HSE06 run on tetragonal SrTiO₃, ruthenium replacing titanium, charge +2, spin 1, about C1 symmetry, nucleus: Ti with 6 O at 1.88 to 2.01 Å, 3.93 Å from the atom with the most spin (remark: some of the distortion may be the host's own) finished: atomic spin population (Voronoi partitioning) = 0.000 electrons, Np↑ − Np↓ in the atom's PAW sphere = -0.001 electrons
HSE06 (relaxed in HSE06) run on amorphous In₂O₃ containing an O_i defect, Fermi level at the conduction band minimum, against ½O2 (remark: a learned potential made the glass; not checked against measurements, and a related check on crystals missed) finished: standard deviation of the defect formation energy across sites (q = -1) = 0.30 eV, standard deviation of the defect formation energy across sites (q = -2) = 0.30 eV
DD-PBE0 on HSE06 geometries run on monoclinic ZrO₂ in P2₁/c, no. 14, titanium replacing zirconium complexed with silicon replacing zirconium, charge -1, spin 1/2, about C1 symmetry, nucleus: Si with 4 O at 1.64 to 1.71 Å and 1 Ti at 2.84 Å, part of the defect, 2.84 Å from the atom with the most spin (remark: the isotropic part lacks core polarization) finished: isotropic part of the ²⁹Si hyperfine tensor = -5.65 MHz, ²⁹Si dipolar hyperfine coupling T (A∥ = a_iso + 2T) = -0.61 MHz
LAK on r2SCAN geometries run on Zn₂SnO₄ (P₄₁₂₂) containing 7.7×10²⁰ cm⁻³ substitutional Sb on Sn sites (6.25% site fraction), periodic array of neutral dopants, at the undoped r2SCAN lattice, no spin-orbit coupling (remark: not checked against measurements) finished: doping-induced shift of the lowest sublevel of the split valence band edge = -0.243 eV, spectral weight carried by the lowest component of the split valence band maximum = 9 %, dopant-induced energy shift of the second-lowest-lying state split from the valence-band edge = -0.009 eV, spectral weight of the second-lowest VBM-derived level = 90 %
HSE06 run on polar Pca2₁ phase of ZrO₂ with 6.25 cat.% Y and 3.12 cat.% Mo, stress-free, one quasi-random Zr29Y2MoO64 cell, single domain, axis 1 the long one and 3 along the polarization as counted from fluorite (remark: not checked against measurements) finished: stiffness tensor element c44 = 81 GPa, stiffness tensor element c55 = 65 GPa, stiffness tensor element c66 = 104 GPa
r2SCAN run on Al self-diffusion along the coincidence interface of Al(111) with N-terminated TiN(111), matched at 13:12 surface cells, rotated by 16.1°, TiN strained by -1.7% and -1.7% (remark: this method missed its lab check; an idealized interface; the clean interface may be only metastable) finished: activation energy for diffusion along [1̄01] (including any defect formation energy) = 0.92 eV, activation energy for diffusion along [12̄1] (including any defect formation energy) = 0.92 eV, activation energy in the easiest direction minus the bulk value = -0.60 eV
CCSD(T)//ωB97X-D3(BJ) run on gas-phase dissociation MoCpMe(CO) → MoMe(CO) + Cp (remark: not checked against measurements; some of this molecule's thresholds have a large triples correction; a ground state's spin is unsure) finished: energy required to break the bond at T = 0 K = 4.08 eV
rev-vdW-DF2 run on Sb substitutional at the S site of freestanding single-layer GaS finished: equilibrium charge state at midgap = -1 e
HSE06 ΔSCF on r2SCAN geometries run on amorphous mixed oxide of indium, gallium and zinc in the atomic proportions 2:3:1, Ga atom (with a share of the trapped electrons; neighbours O at 1.87, 1.90 and 1.94 Å; nearest metal Ga at 2.44 Å; 1.76 Å from the defect) at an O vacancy (charge 0; the missing O was bonded to 1 In and 2 Ga; nearest metals Ga at 1.7 Å, Ga at 1.8 Å, In at 2.6 Å, In at 3.2 Å and Zn at 3.5 Å) (remark: not checked against measurements; a learned potential made the glass) finished: ΔBE(Ga 2p) relative to the Ga mean in the defect-free film = -0.46 eV
r2SCAN+rVV10 on rescaled r2SCAN geometries run on OsAl in Pm3̄m, no. 221, V_Os–Ar complex (remark: not checked against measurements; the small cell strains the interstitial, raising its energy) finished: base-10 logarithm of the number of vacancies per host atom needed to bind half of the argon atoms at 100 °C = -89.9, base-10 logarithm of the number of vacancies per host atom needed to bind half of the argon atoms at 400 °C = -49.8, base-10 logarithm of the number of vacancies per host atom needed to bind half of the argon atoms at 800 °C = -31.2
optB86b-vdW on r2SCAN geometries run on ZrN in Fm-3m, interstitial Re (remark: not checked against measurements) finished: heat of solution of Re from bulk rhenium = 10.07 eV
rev-vdW-DF2 run on bare Mo(110), band of the rock of CH3 bonded to three Mo (mixed with the torsion of CH3 bonded to three Mo; the lower in wavenumber of 2 such; one mode per cell) at the reacting site before the step Me* + H* → CH4 (earlier: CH4 dissociates at a bond to H), 1.1 nm² cell (remark: such values missed their lab check in r2SCAN+rVV10) finished: harmonic wavenumber = 439 1/cm
r2SCAN ΔSCF on r2SCAN+rVV10 geometries run on hydroxylated wurtzite ZnO(0001) surface with 5.6 OH per nm² in bridge sites, surface O atom (bonded to H and Zn, and to In of the adsorbate; 0.6 Å above the adsorbate-free surface's top heavy atom) beside the adsorbed product of the step O-In(NMe2)2* + H2O → O-In(NMe2)(OH)* + HNMe2 (earlier: In(NMe2)3 monomer binds at O-H and loses NMe2 as HNMe2), coverage 0.92 per nm² (remark: its lab check passed, but had no case like this; the slab has an unscreened polarization field; the slab's own field lowers the top's lines by roughly 0.2 eV against the substrate's; the product may have lower forms) finished: BE(O 1s) relative to E_vac of the surface prior to adsorption (single-line experimental calibration) = 534.91 eV, EB(O 1s) − EB(substrate O 1s) = 1.63 eV, initial-state contribution to the substrate-referenced oxygen 1s binding-energy shift = 0.42 eV
r2SCAN+rVV10 run on SiO₂(101) (α-cristobalite, 4.9 single silanols/nm²), band of the B-O stretch of OH bonded to B and Hf (mixed with the Si-O stretch of O bonded to B and Si; one mode per cell) at the reacting site after the step B-O-H* + HfCl4 → B-O-HfCl3* + HCl (earlier: BCl3 binds at O-H and loses Cl as HCl, then H2O replaces the grafted group's Cl with OH, releasing HCl (twice)), 1.6 nm² cell (remark: the product may have lower forms) finished: d_avg of the bonds involved in the stretching mode = 1.412 angstrom, bond-projected interatomic force constant in Cartesian coordinates = 21.0 eV/Å², weight of the assigned motion in the band = 24 %
transition-state theory with Eckart tunneling on r2SCAN-D4//ωB97X-D3(BJ) run on the gas-phase abstraction MoH2(EtCp)2 + CH3 → MoH2(cyclo[C(CHCH3)CHCHCHCH])(EtCp) + CH4 (remark: not checked against measurements) finished: log10 k at 100 °C (high-pressure limit, k in cm³ molecule⁻¹ s⁻¹) = -16.0, log10 k at 200 °C (high-pressure limit, k in cm³ molecule⁻¹ s⁻¹) = -15.5, log10 k at 300 °C (high-pressure limit, k in cm³ molecule⁻¹ s⁻¹) = -15.1, log10 k at 400 °C (high-pressure limit, k in cm³ molecule⁻¹ s⁻¹) = -14.8
HSE06 ΔSCF on r2SCAN+rVV10 geometries run on clean monoclinic HfO₂(1̄11) surface, I atom (bonded to Hf, and to Hf of the surface; I-Hf 2.93 Å, I-surface Hf 3.18 Å) of intact adsorbed HfI4, coverage 0.76 per nm² (remark: not checked against measurements) finished: I 3d5/2 XPS chemical shift referenced to the I atom bonded to Hf in the free HfI₄ molecule = -2.10 eV
r2SCAN run on α-Al₂O₃, yttrium replacing aluminum complexed with hafnium replacing aluminum, in its lowest form at each charge (remark: the supercell may bias an open shell's anisotropy; not checked against measurements) finished: lowest principal elastic dipole moment at charge 0 (positive sign: defect expands the lattice) = 28.6 eV, median of the three elastic dipole tensor eigenvalues for the defect with charge 0 (positive when the crystal tends to expand) = 46.5 eV, P1 in the 0 charge state (elastic dipole principal values ordered P1 ≥ P2 ≥ P3, positive for dilatation of the crystal) = 46.5 eV
r2SCAN ΔSCF on r2SCAN+rVV10 geometries run on H/Si(100)-(2×1) (1 ML, one H per dimer atom), Co atom (in C2HCoO2; bonded to H and 2 C, and to 3 Si of the surface) of the adsorbed product of the step Si-H* + CoCp(CO)2 → Si-Co(CO)2* + CpH, coverage 0.85 per nm² (remark: not checked against measurements; the product may have lower forms; less sure for a transition metal in a compound) finished: Co 2p3/2 CLS vs. Co bonded to 7 C in the free CoCp(CO)2 molecule = -2.25 eV, initial-state part of the Co 2p3/2 shift (relative to Co bonded to 7 C in gaseous CoCp(CO)2) = 0.18 eV, final-state (screening) part of the Co 2p3/2 shift (relative to Co bonded to 7 C in gaseous CoCp(CO)2) = -2.43 eV
r2SCAN+rVV10 run on single Y atom on freestanding monolayer 1H-MoTe₂ with an O_Te substitutional defect in the upper face, where it lands from above (remark: this method missed its lab check) finished: signed height from the midplane of the layer, positive above = 2.76 angstrom
LAK on r2SCAN geometries run on amorphous Ga2O3, O atom (bonded to 3 Ga; 2.64 Å from the defect) at interstitial H (charge +1; as a hydroxyl; nearest metals Ga at 2.3 Å, Ga at 2.3 Å, Ga at 2.5 Å, Ga at 2.5 Å and Ga at 3.1 Å) (remark: such values missed their lab check; a learned potential made the glass) finished: ¹⁷O C_Q = 5.51 MHz
HSE06 run on GaN, interstitial nitrogen complexed with iron replacing gallium, net spin 4 μB at charge +2 and 3 μB at charge +1 (remark: may be a broken-symmetry spin state; such barriers missed their lab check, and real ones can be far lower) finished: classical hole trapping barrier from configuration-coordinate potential energy curves, defect charge +1 before capture = 0.11 eV, Marcus barrier for hole capture in charge state +1 = 0.13 eV
rev-vdW-DF2 run on pristine (110) face of RuAl, ordered monolayer of the sulfonic acid C4H10O3S (R-SO3H → RSO3* + ½ H2, R = butyl), 3.19 molecules per nm², 2 per cell (remark: this kind of calculation missed its lab check; r2SCAN+rVV10's magnetism here may be an artefact; such tilts were far too large) finished: mean θ_tilt (tail axis to surface normal) = 84.5 degrees
RPBE at r2SCAN's lattice run on AlN, titanium replacing aluminum complexed with silicon replacing aluminum, charge +1, C1 symmetry finished: average distance between the defect Si atom and 4 neighboring N atoms = 1.773 angstrom
r2SCAN+rVV10 run on amorphous TiO2, reaction Ti-O + HCl → Ti-Cl + H-O of one molecule with one Ti-O bond, at one 1.92 Å bond picked for a low transition state, with the attacked Ti bonded to 5 O, and the leaving O to 3 Ti at angles of 101° and 131° to the bond (remark: barely checked against measurements; a learned potential made the glass; probably about 0.2 eV too low, to judge by coupled cluster on molecules; the search is unsure in glasses with a metal; the attacked bond doesn't fully break) finished: transition state energy ETS (referenced to the free gas and pristine glass) = 0.30 eV
RPBE//rev-vdW-DF2 run on Al(N(CH3)2)2Cl adsorbed on Al/Cu-terminated η2-CuAl(001) (axes b < c < a) (remark: the same calculation in rev-vdW-DF2 missed its lab check on binding energies) finished: ΔG_ads (harmonic approximation, 200 °C, 10 Pa) = 0.01 eV, ΔG_ads (harmonic approximation, 300 °C, 10 Pa) = 0.34 eV, ΔG_ads (harmonic approximation, 400 °C, 10 Pa) = 0.66 eV
HSE06 run on MgO in Fm-3m, Ga on Mg's site, charge 0, spin 1/2, about Oh symmetry, nucleus: O with 6 Mg at 2.10 to 2.11 Å, 3.64 Å from the atom with the most spin, mean of 8 alike (remark: this charge is never the stable one) finished: principal component of A(¹⁷O) with the smallest absolute value = -4.64 MHz, ¹⁷O A-tensor eigenvalue of intermediate magnitude = -4.64 MHz, principal component of A(¹⁷O) with the largest absolute value = -5.30 MHz, core-polarization contribution to the ¹⁷O isotropic hyperfine coupling constant = -0.10 MHz
r2SCAN run on GaAs, silicon replacing gallium complexed with beryllium replacing gallium, charge 0, Cs symmetry, atom: the defect's Be, with 4 As as neighbours finished: maximum eigenvalue of the atom's 3×3 on-site Hessian block (all other atoms frozen) = 7.25 eV/Å², self-force constant along the middle principal axis with the rest of the lattice frozen = 6.85 eV/Å², smallest eigenvalue of the on-site force-constant matrix with all other atoms held fixed = 5.87 eV/Å²
HSE06 on r2SCAN geometries run on amorphous In-Zn oxide (In:Zn = 1:2), O atom (bonded to 1 In and 3 Zn; 3.86 Å from the defect) at interstitial H (charge -1; as H on metal; nearest metals Zn at 1.7 Å, In at 2.0 Å, Zn at 2.7 Å, In at 2.8 Å and Zn at 2.9 Å) (remark: such values missed their lab check; a learned potential made the glass; usually not the lowest form at this charge; includes a lasting rearrangement of the glass) finished: ¹⁷O C_Q = 1.41 MHz
r2SCAN run on amorphous gallium-zinc oxide (2:1 Ga:Zn), O atom (bonded to 2 Ga and 1 Zn; 2.99 Å from the defect) at an O vacancy (charge 0; the missing O was bonded to 2 Ga and 2 Zn; nearest metals Ga at 1.6 Å, Ga at 1.8 Å, Zn at 2.5 Å, Zn at 2.6 Å and Zn at 2.8 Å) (remark: such values missed their lab check; a learned potential made the glass) finished: ¹⁷O C_Q = 5.76 MHz, EFG asymmetry parameter η = 0.26
LAK on r2SCAN geometries run on C-doped InAlP₂ (P-4m2, 1.4×10²¹ cm⁻³, 12.5% of In sites substituted), ordered alloy, periodic array of neutral dopants, at the undoped r2SCAN lattice, site symmetry m, no spin-orbit coupling (remark: not checked against measurements; another form is close in energy, and other methods may prefer it) finished: total magnetic moment per dopant = 1 μB, local magnetic moment of C = 0.37 μB, magnetic moment on the atoms neighboring C = 0.04 μB
TASK on r2SCAN geometries run on In₂O₃ (space group Ia-3) with 6.25% of the In atoms replaced by B (1.9×10²¹ cm⁻³), periodic array of neutral dopants, site beside 6 O, at the undoped r2SCAN lattice, site symmetry 1, no spin-orbit coupling (remark: not checked against measurements) finished: calculated intrinsic band gap of the host material = 2.665 eV
G0W0@ωB97X-D3(BJ)//ωB97X-D3(BJ) run on gaseous MoO2Cl(OEt), name: chloro(ethoxo)dioxomolybdenum (remark: not checked against measurements) finished: vertical ionization energy from occupied level 1 (counted from the HOMO, degenerate levels as one) = 11.6 eV, vertical ionization energy from occupied level 2 (counted from the HOMO, degenerate levels as one) = 11.8 eV, vertical ionization energy from occupied level 3 (counted from the HOMO, degenerate levels as one) = 12.1 eV, vertical ionization energy from occupied level 4 (counted from the HOMO, degenerate levels as one) = 12.8 eV, vertical ionization energy from occupied level 5 (counted from the HOMO, degenerate levels as one) = 13.8 eV, vertical ionization energy from occupied level 6 (counted from the HOMO, degenerate levels as one) = 14.2 eV